Calculated properties

[r2SCAN] TiCuAl2 (P4/mmm, No. 123): total magnetic moment per atom = 0.00 μ_B/atom
[r2SCAN+rVV10] LaPtGa (Pnma, No. 62): total magnetic moment per atom = 0.00 μ_B/atom
[r2SCAN+U] Nd2NiO4 (Immm, No. 71): formation energy = -2.91 eV atom⁻¹
[r2SCAN] ThZr2N4 (Pnma, No. 62): bulk modulus K = 194 GPa
[r2SCAN+rVV10] Nb14C6NTe7Se7 (P321, No. 150): V/N = 19.1 A^3/atom
[r2SCAN] Cd17Al2Si6O32 (P-1, No. 2): modulus of rigidity = 37 GPa, Young's modulus of elasticity = 101 GPa
[r2SCAN+rVV10] Be3ReO2(OH)N2 (Pm, No. 6): calculated VBM–CBM gap = 1.45 eV
[r2SCAN+rVV10] KNaMgSnSe4 (P2/c, No. 13): total magnetic moment per atom = 0.00 μ_B/atom
[r2SCAN] Ba3Sr2(O2)4F2 (C2/m, No. 12): theoretical density = 5.22 g/cm3, energy relative to competing phases = 18 meV per atom, E_coh per atom = 4.78 eV atom⁻¹
[r2SCAN+rVV10] Pt3Te7 (P-3): bulk modulus K = 61 GPa
[r2SCAN] Na2Gd2HfSi3O12 (Ibca, No. 73): formation energy = -3.19 eV atom⁻¹
[RPBE] Ni3Be2(001) surface (P4/mmm, No. 123): RPBE-calculated hydrogen adsorption energy ΔE_H* = -0.46 eV, adsorption energy of OH calculated with the RPBE functional = -0.16 eV, RPBE-calculated ΔE_ads(H) − ΔE_ads(OH) = -0.30 eV
[r2SCAN] bismuth pyrotitanate (P212121, No. 19): bulk modulus K = 117 GPa
[HSE06] Ti3SnO8 (C2/m): V/N = 12.9 A^3/atom
[r2SCAN+rVV10] LiAlTeSe (Pna21, No. 33): bulk modulus K = 35 GPa
[HSE06] In4AsP3 (Pmn21): calculated VBM–CBM gap = 1.22 eV
[r2SCAN+rVV10] Pb2CdS3 (P-3m1): hydrogenic donor ionization energy ED = 0.7 meV, orbit radius of a donor electron in the hydrogenic model = 126.9 angstrom, static permittivity εs in the screened Coulomb potential of a point charge = 79.0
[r2SCAN] NaSr7Ge8O24 (Pm-3m): theoretical density = 6.08 g/cm3, energy relative to competing phases = 111 meV per atom, E_coh per atom = 5.13 eV atom⁻¹, density of states at the Fermi level = 0.28 per eV per atom
[r2SCAN+U] Ag3NiF6 (P21/c): total magnetic moment per atom = 0.10 μ_B/atom
[r2SCAN] Fe8Ga (C2/m): bulk modulus K = 174 GPa
[HSE06] Cs3Y2I9 (C2/c, No. 15): calculated minimum direct band gap = 3.67 eV
[r2SCAN] WAs6O12 (R-3, No. 148): theoretical density = 4.68 g/cm3, E_coh per atom = 4.50 eV atom⁻¹
[r2SCAN] CsNi2B2 (Cmcm, No. 63): formation energy = -0.18 eV atom⁻¹
[r2SCAN] HoNi6Pt24Pb (P4/mmm, No. 123) (remark: 4f levels left out): calculated VBM–CBM gap = 0.00 eV